DFT results

formula  case  method  remark  isotropic aggregate bulk modulus, (K_V + K_R)/2 [GPa]  G_VRH [GPa]
polar orthorhombic HfO2 (space group Pca2_1) with 3.12% of the cations replaced by Al and 3.12% by V  relaxed lattice parameters and positions (zero stress), one Hf30AlVO64 SQS, no configurational averaging  r²SCAN+rVV10  not checked against measurements  201  107
ZrO2:Nd (Pca2₁, 12.5% cation-site substitution, 3.12% of O sites vacant for charge balance)  relaxed lattice parameters and positions (zero stress), one Zr28Nd4O62 SQS, no configurational averaging  r²SCAN+rVV10  not checked against measurements; the polar phase is strongly distorted  198  85
polar orthorhombic (space group No. 29) Hf0.5Zr0.5O2 co-substituted with Y (6.25% of cation sites) and Ce (3.12% of cation sites) plus compensating O-site vacancies (1.56% of O sites)  relaxed lattice parameters and positions (zero stress), one Zr15Hf14Y2CeO63 SQS, no configurational averaging  DFT-r2SCAN  not checked against measurements  205  100
Gd/Nb co-doped tetragonal ZrO2 (P42/nmc) with 3.12% Gd and 3.12% Nb on the cation sites  relaxed lattice parameters and positions (zero stress), one Zr30GdNbO64 SQS, no configurational averaging  r²SCAN+rVV10  not checked against measurements  191  71
ZrO2:Co (Pca2₁, 9.38% cation-site substitution, 4.69% of O sites vacant for charge balance)  relaxed lattice parameters and positions (zero stress), one Zr29Co3O61 SQS, no configurational averaging  DFT-HSE06  not checked against measurements  197  86
P42/nmc Hf0.5Zr0.5O2 containing 12.5 cation% Gd, 6.25 cation% Ti and compensating vacancies on 3.12% of O sites  relaxed lattice parameters and positions (zero stress), one Hf13Zr13Gd4Ti2O62 SQS, no configurational averaging  r²SCAN+rVV10  not checked against measurements; the tetragonal cell is distorted, and is tetragonal only on average  159  51
polar orthorhombic (Pca21) ZrO2 with N on 3.12% of the anion sites and H on 3.12% of the anion sites  stress-free, Zr32O60N2H2 cell  DFT (LDA)  not checked against measurements  227  106
polar orthorhombic Hf0.5Zr0.5O2 (space group Pca2_1) with 12.5% of the cations replaced by Y and 12.5% by Nb  relaxed lattice parameters and positions (zero stress), one Hf12Zr12Y4Nb4O64 SQS, no configurational averaging  DFT-PBEsol  not checked against measurements  193  99
polar orthorhombic HfO2 (space group Pca2_1) with 12.5% of the cations replaced by In and 12.5% by Nb  relaxed lattice parameters and positions (zero stress), one Hf24In4Nb4O64 SQS, no configurational averaging  DFT-PBEsol  not checked against measurements  195  102
polar orthorhombic Hf0.5Zr0.5O2 (space group Pca2_1) with 3.12% of the cations replaced by In and 3.12% by Ta  relaxed lattice parameters and positions (zero stress), one Hf15Zr15InTaO64 SQS, no configurational averaging  DFT (LDA)  not checked against measurements  228  113
t-phase HfO2 (P42/nmc) with 6.25% Cr (cation-site basis) and 1.56% compensating O vacancies (O-site basis)  relaxed lattice parameters and positions (zero stress), one Hf30Cr2O63 SQS, no configurational averaging  r²SCAN+rVV10  not checked against measurements; the tetragonal cell is distorted, and is tetragonal only on average  187  51
Sr-doped m-HfO2 (P21/c), 6.25 cat% Sr, with 3.12% compensating O vacancies  relaxed lattice parameters and positions (zero stress), one Hf30Sr2O62 SQS, no configurational averaging  r²SCAN+rVV10  not checked against measurements  176  90
Hf0.5Zr0.5O2:Ga (Pca2₁, 12.5% cation-site substitution, 3.12% of O sites vacant for charge balance)  relaxed lattice parameters and positions (zero stress), one Hf14Zr14Ga4O62 SQS, no configurational averaging  DFT-PBEsol  not checked against measurements  185  80
ZrO2:Ba (Pca2₁, 9.38% cation-site substitution, 4.69% of O sites vacant for charge balance)  relaxed lattice parameters and positions (zero stress), one Zr29Ba3O61 SQS, no configurational averaging  DFT-PBEsol  not checked against measurements; the polar phase is strongly distorted  165  67
polar orthorhombic HfO2 (space group Pca2_1) with 6.25% of the cations replaced by Ba and 6.25% by Mo  relaxed lattice parameters and positions (zero stress), one Hf28Ba2Mo2O64 SQS, no configurational averaging  DFT-r2SCAN  not checked against measurements; uncertain, as one strain is very soft  133  73
tetragonal (P42/nmc) Hf0.5Zr0.5O2 with Er on 18.8% of the cation sites and compensating vacancies on 4.69% of the O sites  stress-free, one quasi-random Hf13Zr13Er6O61 cell  r²SCAN+rVV10  not checked against measurements; the tetragonal cell is distorted, and is tetragonal only on average; nearer to cubic than to tetragonal  208  90
O-deficient orthorhombic Pca2_1 ZrO2 with uncompensated vacancies on 1.56% of the O sites  no external stress, supercell composition Zr32O63  DFT-HSE06  not checked against measurements  206  108
Hf0.75Zr0.25O2:Sr (Pca2₁, 3.12% cation-site substitution, 1.56% of O sites vacant for charge balance)  relaxed lattice parameters and positions (zero stress), one Hf23Zr8SrO63 SQS, no configurational averaging  DFT (LDA)  not checked against measurements  223  109
polar orthorhombic Hf0.5Zr0.5O2 (space group Pca2_1) with 3.12% of the cations replaced by Sc and 3.12% by Ta  relaxed lattice parameters and positions (zero stress), one Hf15Zr15ScTaO64 SQS, no configurational averaging  r²SCAN+rVV10  not checked against measurements  218  115
polar orthorhombic (Pca21) Hf0.5Zr0.5O2 with Sr on 3.12% of the cation sites and compensating vacancies on 1.56% of the O sites  stress-free, one quasi-random Zr16Hf15SrO63 cell  r²SCAN+rVV10  not checked against measurements  209  107
Ge-doped tetragonal Hf0.25Zr0.75O2 (P42/nmc) with 3.12% of the cation sites substituted  relaxed lattice parameters and positions (zero stress), one Zr24Hf7GeO64 SQS, no configurational averaging  r²SCAN+rVV10  not checked against measurements  195  70
P42/nmc ZrO2 containing 6.25 cation% Al, 3.12 cation% Ce and compensating vacancies on 1.56% of O sites  relaxed lattice parameters and positions (zero stress), one Zr29Al2CeO63 SQS, no configurational averaging  r²SCAN+rVV10  not checked against measurements; the tetragonal cell is distorted, and is tetragonal only on average  189  46
polar orthorhombic HfO2 (space group Pca2_1) with 3.12% of the cations replaced by Al and 3.12% by Nb  relaxed lattice parameters and positions (zero stress), one Hf30AlNbO64 SQS, no configurational averaging  DFT (LDA)  not checked against measurements  230  116
polar orthorhombic (space group No. 29) ZrO2 co-substituted with La (12.5% of cation sites) and Ce (6.25% of cation sites) plus compensating O-site vacancies (3.12% of O sites)  relaxed lattice parameters and positions (zero stress), one Zr26La4Ce2O62 SQS, no configurational averaging  DFT-r2SCAN  not checked against measurements; the polar phase is strongly distorted  190  81